First-principles data

With v2-sregTM, we obtain for Ag₃As₂O₈Sc [C2/m] (+0.8% biaxial strain in the (100) plane) a calculated minimum direct energy gap of 1.343 eV.

With mBJ, we obtain for CaTiAs2O8 [C2/m] a calculated minimum direct energy gap of 3.253 eV.